Simulation summary

HSE06 ΔSCF on r2SCAN geometries predicts that an O atom (neighbours Ga at 1.84 Å (which has 4 O), Zn at 1.91 Å (4 O), Zn at 1.97 Å (5 O), In at 2.63 Å (4 O); H at 2.05 Å; 2.05 Å from the defect) at an O vacancy holding one H (charge -1; as H on metal; the missing O was bonded to 1 In, 2 Ga and 1 Zn; nearest metals Zn at 1.6 Å, In at 2.0 Å, Ga at 2.3 Å, In at 3.2 Å and Ga at 3.4 Å) in low-density a-InGaZnO4 model with ρ = 5.24 g·cm⁻³ (remark: not checked against measurements; a learned potential made the glass; it may ionize in a larger cell; metals trap two of the electrons, and in HSE06 such forms are almost never as stable as charge +1; without the cell's charged background, about 0.2 eV higher per unit of positive charge) has a core-level O 1s binding-energy shift (relative to its element's mean in the defect-free film) of -0.53 eV.